Within ωB97M-V//r²SCAN+rVV10, the etch reaction ZnF2(s) + pyridine(g) → ZnF2(py)(g) (py = pyridine) of ZnF2 bulk (space group P42/mnm) (remark: only r2SCAN+rVV10 has a lab check's verdict) is found to have an overall reaction energy per atom removed of 1.58 eV.
[1-210] symmetric tilt grain boundary with (10-15) boundary plane in hcp Zr was studied in r2SCAN (remark: r2SCAN puts another bulk phase lower; may depend on the cell's size), where its distance from the centre of the largest interstitial void to the nearest atomic nucleus equals 2.28 Å.
3-hexyne adsorbed on amorphous Al2O3 with 7.2 OH per 100 Å² of surface (1.11 nm² supercell, gas pressure 10 Pa) was studied in transition-state theory on HSE06-D3(BJ)//r²SCAN+rVV10 (remark: not checked against measurements; includes a surface proton's move; one patch of a glass that a learned potential made; the slab has a lower form), where its log10 of the fractional coverage of physisorbed or chemisorbed intact molecules in equilibrium with the gas at 250 °C, not counting reactions equals -5.2.
Within LDA, non-polar orthorhombic (Pbcn) HfO2 with Sc on 3.12% of the cation sites and Ta on 3.12% of the cation sites (stress-free, one quasi-random Hf30ScTaO64 cell) (remark: not checked against measurements) is found to have an energy difference from the polar Pca2_1 phase, E − E(Pca2_1) of 116.6 meV per formula unit.
Within RPBE, Ta segregant at the Σ11 (113)[1-10] STGB in fcc Cu (area per solute atom of 0.85 nm²) (remark: the same calculation in r2SCAN missed its lab check) is found to have a lowest segregation energy, referenced to a substitutional site in bulk Cu (negative values favour segregation) of -0.21 eV.
Within HISS, a Te_O center in monoclinic ZrO2 (at the O site with 3 Zr neighbors (average distance 2.09 Å), spin moment 1 μB in the +1 charge state and 0 μB in the 0 charge state) (remark: it has rearranged away from the named sites; one charge is never the lowest (negative U); the host also self-traps holes; such values missed their lab check) is found to have a FWHM at 0 K of the luminescence from hole capture by a centre of charge 0 of 0.45 eV.
Within optB86b-vdW, a 5-layer stack of WSe2 in AbA CaC AbA BcB CaC stacking (sites lettered from the bottom, anions in capitals) (remark: not checked against measurements) is found to have an energy of the valence band top measured from the vacuum level above of -5.128 eV and a CBM vs. vacuum (top surface) of -4.066 eV.
interstitial F in non-crystalline Ga-Zn oxide of metal ratio Ga:Zn = 2:1 (at a site where it rests at charge -1 as a fluoride ion, with F bonded to Zn at 2.04 Å, Zn at 2.09 Å, Zn at 2.27 Å, Zn at 2.39 Å, Fermi level at the conduction band minimum, against ½F2) was studied in HISS (remark: a learned potential made the glass; not checked against measurements; one site in one model), where its E_form, charge state -1 equals -4.31 eV.
The etch step (*F)3(*O)2(*OH)HfF → the surface without it + HfF4(g) (HfF4 leaving; once the site has reacted with 4 HF) on uncovered amorphous HfO2 surface (surface area of 1.19 nm² per cell) was studied in r²SCAN+rVV10 (remark: not checked against measurements; one patch of a glass that a learned potential made; the products lie above the transition state; the saddle covers only part of the step), where its reaction barrier equals 2.00 eV and its max_(i<j) (Ej − Ei) along the reaction path, including desorption equals 4.04 eV.
Within rev-vdW-DF2, SiFI2 on CsCl-structured RuSi(110), mixed Ru/Si termination is found to have a minimum bond length from adsorbed-species silicon to surface ruthenium of 2.31 Å, a minimum bond length from adsorbed-species iodine to surface ruthenium of 2.81 Å, a d_F–Si of the adsorbed species of 1.61 Å and a longest Si-I bond length in the adsorbate of 2.74 Å.
Within HSE06, the Hf_Si–H_i center in alpha-quartz SiO2 (space group P3_221, No. 154) (total spin moment of 0 μB in the +1 charge state and 1 μB in the 0 charge state) (remark: one charge is never the lowest (negative U); from an extrapolated curve; such barriers missed their lab check, and real ones can be far lower) is found to have a classical barrier to electron trapping by the defect in charge state +1, from configuration-coordinate curves of 0.08 eV.
Within PBEsol with a finer k-mesh on r²SCAN+rVV10 geometries, (0001)-oriented wurtzite Al0.67Sc0.33N between short-circuited carbon-terminated TaC(111) electrodes (8-cation-layer film, minority cations ordered in zigzag chains, NaCl-type TaC electrodes strained to the film's lattice, monodomain, sharp interfaces) (remark: the same calculation in HSE06 missed its lab check) is found to have a conduction-band offset from the electrode Fermi level (P away from the interface) of 1.43 eV, an n-type Schottky barrier with polarisation pointing towards the interface of 1.82 eV, an EF − EV at the interface that the polarisation points away from of 1.45 eV and a hole barrier height for polarization directed toward the interface of 1.06 eV.
Within a collision-limit estimate on ωB97M(2)//PBE0-D3(BJ), the gas-phase reaction As(OEt)3 → As(OEt)2 + OEt (remark: not checked against measurements) is found to have an upper limit of log10 k∞ (k∞ in s⁻¹) at 200 °C of -16.2, an upper limit of log10 k∞ (k∞ in s⁻¹) at 300 °C of -9.8 and an upper limit of log10 k∞ (k∞ in s⁻¹) at 400 °C of -5.2.
Within LDA on r²SCAN+rVV10 geometries, an unsupported 8-cation-layer slab model of the (110) surface of cubic fluorite CeO2 (Fm-3m) (O → NH substitution, 2 per 42 Å² on each side) (remark: not checked against measurements; sensitive to the arrangement of H) is found to have a magnitude of the vacuum-level offset between the two faces of 0.00 eV.
Within r2SCAN, a Ga atom (bonded to 6 O; 2.80 Å from the defect) at interstitial H (charge -1; as a hydroxyl; nearest metals Ga at 2.4 Å, Ga at 2.4 Å, Ga at 2.4 Å, Ga at 2.5 Å and Ga at 2.8 Å) in amorphous In-Ga-Zn oxide (In:Ga:Zn = 1:4:1) (remark: such values missed their lab check; a learned potential made the glass; it may ionize in a larger cell; metals trap two of the electrons, and in HSE06 such forms are almost never as stable as charge +1) is found to have a NQCC C_Q for Ga-71 of -14.6 MHz and an EFG tensor asymmetry of 0.49.
the surface reaction CH3NH2_ads → CH2NH2_ads + H_ads on single-crystal Rh(111) was studied in rev-vdW-DF2 (remark: this method missed its lab check), where its ETS − EIS, with the adsorbed reactant as initial state equals 0.75 eV and its transition-state level on the energy profile, with the gas-phase reactant as zero equals -0.59 eV.
Within RPBE//rev-vdW-DF2, Ti(NH)Cl4(ad) → Ti(HCl)NCl3(ad) on TiN(100) (N/Ti-terminated) (remark: no saddle was found on the path) is found to have a top of the proposed energy profile, referenced to the adsorbed reactant of 1.33 eV.
the surface reaction CH3N(CH2)CH3_ads → CH3N(CH)CH3_ads + H_ads on single-crystal Ir(111) was studied in harmonic transition-state theory on optB88-vdW//rev-vdW-DF2 (remark: the same calculation in rev-vdW-DF2 missed its lab check on barriers), where its log10(k1/s⁻¹), forward step, T = 200 °C equals 8.5, its log10(k1/s⁻¹), forward step, T = 300 °C equals 9.3, its log10(k1/s⁻¹), forward step, T = 400 °C equals 9.8 and its log10(k_rev/s⁻¹) at 300 °C, per site at unit coverages equals 6.5.
Within transition-state theory on rev-vdW-DF2//r²SCAN+rVV10, the reaction SiH2(NEt2)2 → SiH(NEt2)2* + H* (SiH2(NEt2)2 = bis(diethylamino)silane) at a full inhibitor layer of (dimethylamino)trimethylsilane (bound by SiMe3(NMe2) → SiC5H14N* + ½ H2; 2.0 per nm²), less one molecule per cell, on clean Mo(110) (1.54 nm² supercell, gas pressure 10 Pa) (remark: not checked against measurements; with estimated vibrations) is found to have an Arrhenius activation energy of the reaction from the adsorbed state at 250 °C of 0.13 eV, a common logarithm of the forward reaction rate coefficient (per second, from the adsorbed state) at 250 °C of 11.8, a log10 of the backward rate constant (s⁻¹) at 250 °C of 9.5 and a log10 of the reaction probability per impingement at T = 250 °C of 0.0.
Within PBEsol, Ge-doped polar orthorhombic (Pca2_1) Hf0.5Zr0.5O2 with Ge on 6.25% of the cation sites and uncompensated vacancies on 1.56% of the O sites (zero stress, one Hf15Zr15Ge2O63 special quasirandom structure (SQS)) (remark: not checked against measurements) is found to have a calculated band gap Eg (counting any defect levels) of 2.52 eV.
A Zn atom (with a share of the trapped electrons; neighbours O at 1.95, 1.96 and 2.37 Å; nearest metal Zn at 2.58 Å; 3.72 Å from the defect) at an O vacancy holding one H (charge -1; as H on metal; the missing O was bonded to 2 Ga and 2 Zn; nearest metals Ga at 1.8 Å, Ga at 2.2 Å, Zn at 2.4 Å, Zn at 2.6 Å and Zn at 2.9 Å) in amorphous 1:3:6 indium-gallium-zinc oxide was studied in r2SCAN (remark: a learned potential made the glass; metals trap two of the electrons, and in HSE06 such forms are almost never as stable as charge +1), where its increase in s-electron count within the atomic sphere relative to the same atom without the defect equals 0.07.
Within B2GP-PLYP-D3(BJ)//ωB97X-D3(BJ), gaseous Co(C2H4)2⁻ (triplet, anion of: bis(ethylene)cobalt) (remark: the singlet is spin-contaminated, so the true gap is probably about twice this; spin-contaminated) is found to have a singlet–triplet electronic energy gap (ES − ET) of 0.01 eV.
NH adsorbed on Si-terminated C49-TiSi2(021) (axes a < c < b) was studied in RPBE//rev-vdW-DF2 (remark: the same calculation in rev-vdW-DF2 missed its lab check), where its formation energy relative to NH3(g) and H2(g) equals -0.35 eV.
cyclo[C(CCH3)CCHCHCH]* → cyclo[C(CCH2)CCHCHCH]* + H* on Ni/Si-terminated NiSi(111) was studied in harmonic transition-state theory on r²SCAN+rVV10//rev-vdW-DF2 (remark: the same calculation in rev-vdW-DF2 missed its lab check on barriers), where its log10(k1/s⁻¹), forward step, T = 200 °C equals 3.8, its log10(k1/s⁻¹), forward step, T = 300 °C equals 5.2, its log10(k1/s⁻¹), forward step, T = 400 °C equals 6.2 and its log10(k_rev/s⁻¹) at 300 °C, per site at unit coverages equals 1.6.
Within ωB97M-V//PBE0-D3(BJ), the gas-phase reaction Ti(OMe)4(OH2) → Ti(OMe)4 + H2O (remark: not checked against measurements) is found to have a bond-breaking enthalpy at 298 K of 36.0 kJ mol⁻¹, a Gibbs free energy of reaction at 298 K and 1 bar of -10 kJ mol⁻¹, a Gibbs free energy of reaction at 500 K and 1 bar of -39 kJ mol⁻¹ and a Gibbs free energy of reaction at 700 K and 1 bar of -66 kJ mol⁻¹.
Within r2SCAN, a H_i center in ordered Hf0.5Zr0.5O2 (space group Pc, No. 7) (polar orthorhombic phase, alternating Hf/Zr (001) layers, charge state -1) is found to have an atoms-in-molecules (AIM) charge of one oxygen atom 2.6 Å from the defect's center of -1.35 e, an atoms-in-molecules (AIM) charge of one oxygen atom 2.9 Å from the defect's center of -1.33 e, an atoms-in-molecules (AIM) charge of one zirconium atom 3.1 Å from the defect's center of 2.67 e, an atoms-in-molecules (AIM) charge of one hafnium atom 3.2 Å from the defect's center of 2.65 e, an atoms-in-molecules (AIM) charge of one oxygen atom 3.6 Å from the defect's center of -1.32 e and an atoms-in-molecules (AIM) charge of one oxygen atom 3.7 Å from the defect's center of -1.34 e.
one Zn atom on free-standing monolayer 1H-WS2 with two S vacancies, one in each face and as close as they can be was studied in HSE06+rVV10 on r²SCAN+rVV10 geometries (remark: not checked against measurements), where its penetration barrier through the sheet from the landing site equals 3.27 eV.
A Ga atom (bonded to 5 O; 2.54 Å from the defect) at interstitial H (charge +1; as a hydroxyl; nearest metals Ga at 2.5 Å, Ga at 2.5 Å, Zn at 2.6 Å, Zn at 2.9 Å and Ga at 3.1 Å) in non-crystalline Ga-Zn oxide of metal composition Ga:Zn = 5:1 was studied in HSE06 on r²SCAN geometries (remark: such values missed their lab check; a learned potential made the glass), where its NQCC C_Q for Ga-71 equals 10.2 MHz.
a single Ag adatom on a free monolayer of MoS2, with one top S in 16 missing (unreacted with the surface) was studied in rev-vdW-DF2 (remark: the same calculation in r2SCAN+rVV10 missed its lab check), where its atomic binding energy to the surface, referenced to the atom in vacuum (positive if bound) equals 2.28 eV.
Mg(allyl)(g) + e⁻ → Mg(g) + allyl⁻(g) was studied in PBE0-D3(BJ)//ωB97X-D3(BJ) (remark: not checked against measurements), where its thermochemical onset at 0 K equals 0.24 eV.
hydrogen interstitial (H_i) in low-density amorphous InGaZnO4, density 5.53 g/cc (charge -1, H coordinated by Zn at 1.64 Å and Ga at 1.96 Å, nearest-neighbour O of H at 2.57 Å) was studied in r2SCAN (remark: a learned potential made the glass; this method's wavenumbers just missed their lab check), where its maximum harmonic vibrational wavenumber of H equals 1464 cm⁻¹ and its QTAIM charge of H equals -0.44 e.
The Al_Zn–V_Zn center in ZnO (charge 0, spin 1/2, about C1 symmetry, nucleus: Zn with 4 O at 1.97 to 1.98 Å, 4.81 Å from the atom with the most spin) was studied in DD-PBE0 on HSE06 geometries, where its ⁶⁷Zn quadrupolar coupling constant CQ equals 2.73 MHz and its net unpaired spin inside the atomic Voronoi polyhedron equals 0.002 electrons.